compound, space group, system, experimental value, functional, remark, result
Ag3 Cs1 Se2, #12, -, -, revM11, -, theoretical max. energy gap near EF 5.593 eV; theoretical energy of the lowest unoccupied state relative to the highest occupied state 5.593 eV
Nb1 Sc2 Si2, #127, -, -, MS-B86bl, -, electronic density of states near the Fermi level (within about 0.4 eV) 0.783 states/eV per atom
Cs2RbI3Br6, C2/m, -, -, hybrid DFT (HSE06), -, theoretical band gap 3.02 eV
KYO2, P63/mmc, "(11-20) surface, 3.4 Å film", -, hybrid DFT (HSE06), -, mean NN distance 2.207 Å; extent of the slab's atomic coordinates along the surface normal 2.220 Å; closest atom–atom distance 2.093 Å
SrSnS2, Pmn21, "(110) surface, 11.7 Å film", -, hybrid DFT (HSE06), doubtful: it includes the strain energy of another functional's geometry, surface energy γ 0.63 J/m²
Cu2 Rh2 Zn3, #166, -, -, MACE-MPA-0 (machine-learned potential), -, cell volume per atom 13.5 A^3/atom
Au2 Ba4 Cu1, #12, -, -, MS-PBEl, -, electronic density of states near the Fermi level (within about 0.4 eV) 0.768 states/eV per atom
stannite Cu2HgSiTe4, I-42m, "Pb substituting for Si, 1 in 4", -, hybrid DFT (HSE06), doubtful: it includes the strain energy of another functional's geometry, energy of substitution 0.45 eV
Mo5 W4 Zr1, #123, -, -, MACE-MPA-0 (machine-learned potential), -, ΔHf -0.02 eV per atom
Rh3 W1, #194, -, -, r2SCAN+rVV10, -, electronic density of states near the Fermi level (within about 0.4 eV) 0.664 states/eV per atom
alpha-magnesium sesquicarbide, -, "rhenium on the magnesium site, Re doping level: 12.5%", -, TASK, -, net spin magnetization integrated over the cell 1 μ_B; largest on-site spin moment 0.579 μ_B
(100)-oriented Al1 Ba1 Pd1 Si2 surface, #119, t_film = 4.3 Å, -, DFT (PBEsol), -, surface energy γ 0.95 J/m²
Zn2SSe, Pmc21, "neutral Se vacancy (site 1 of 2), 32-atom cell, from the pure elements", -, DFT (PBEsol), -, E_f 3.20 eV
ZrNiBi, Cmcm, -, -, rVV10, -, cell volume per atom 22.8 A^3/atom
BaPbHfNbO6, F-43m, -, -, hybrid DFT (HSE06), doubtful: it includes the strain energy of another functional's geometry, ΔHf -2.76 eV per atom
(010)-oriented ordered Mg0.25Zn0.75S surface, #8, t_film = 9.6 Å, -, DFT (PBEsol), -, surface energy γ 0.49 J/m²
Ca2Cu3Al, P63/mmc, -, -, HSEsol, -, cell volume per atom 18.2 A^3/atom
cotunnite hafnium oxide, -, "sodium on the hafnium site, 1 of 8 replaced", -, r2SCAN+D3(BJ), -, energy of substitution 11.49 eV
Ir1 Mn3 Ti4, #47, -, -, DFT (PBEsol), -, cell volume per atom 13.2 A^3/atom
Be1 N2 O1 Sr3, #123, -, -, DFT (r2SCAN), -, ΔHf -1.55 eV per atom
(110)-oriented half-Heusler TmAuSn surface, -, t_film = 4.7 Å, -, LDA+U, -, electronic density of states near the Fermi level (within about 0.2 eV) 0.942 states/eV per atom; spin polarisation of the electronic states near the Fermi level -2.93 %; largest on-site spin moment 1.012 μ_B
Mo6 Ta1, #166, -, -, BEEF-vdW, -, electronic density of states near the Fermi level (within about 0.2 eV) 0.522 states/eV per atom
F2 H1 Tl1, -, "slab cut parallel to the (100) plane, roughly 9 angstroms thick, using the ordered phase's crystallographic axes, outermost fluorine atoms replaced by bromine", -, DFT (PBEsol), -, theoretical lowest direct band-gap energy E_dir 2.512 eV
SrPdMnGe2, I-4m2, "(100) surface, 8.5 Å film", -, rev-vdW-DF2, -, electronic density of states near the Fermi level (within about 0.2 eV) 0.502 states/eV per atom; spin polarisation of the electronic states near the Fermi level 14.24 %; largest on-site spin moment 3.355 μ_B
MgCN2 (magnesium cyanamide), #194, "gold on the magnesium site, 1 of 18 replaced", -, hybrid DFT (HSE06), doubtful: it includes the strain energy of another functional's geometry, energy of substitution 6.28 eV
ordered In0.5Ga0.5As, #146, "neutral arsenic vacancy defect (site 1 of 4), relative to the pure elements, supercell of 32 atoms", -, MS1, doubtful: it includes the strain energy of another functional's geometry, E_f 2.61 eV
YCo5, P6/mmm, -, "ordered moment 1.77 μB (CaCu5 type, for Co, 2c site, neutron diffraction)", DFT (PBEsol), -, electronic density of states near the Fermi level (within about 0.4 eV) 1.455 states/eV per atom; spin polarisation of the electronic states near the Fermi level -66.80 %; largest on-site spin moment 1.459 μ_B
Ti3 W5, #12, "neutral titanium on the tungsten site (next to 4 Ti and 4 W), 24-atom supercell", -, DFT (r2SCAN), -, electronic density of states near the Fermi level (within about 0.4 eV) 1.002 states/eV per atom
(10-10)-oriented Mg1 Pt2 Si2 Sr1 surface, #164, t_film = 11.0 Å, -, r2SCAN+D3(BJ)-ATM+SOC, doubtful: it includes the strain energy of another functional's geometry, surface energy γ 1.69 J/m²
Cs1 Cu3 S2, #164, "neutral sulfur vacancy defect, 36-atom supercell", -, DFT (PBEsol), -, theoretical max. energy gap near EF 1.549 eV; theoretical energy of the lowest unoccupied state relative to the highest occupied state 1.549 eV
O4 Pu1 Sr1, #166, "niobium on the plutonium site, 1 of 4 replaced", -, DFT (PBEsol), -, net spin magnetization integrated over the cell 5 μ_B; largest on-site spin moment 2.273 μ_B
Ge1 Hf3, #1, "aluminum on the germanium site, 1 of 8 replaced", -, hybrid DFT (HSE06), -, electronic density of states near the Fermi level (within about 0.4 eV) 0.645 states/eV per atom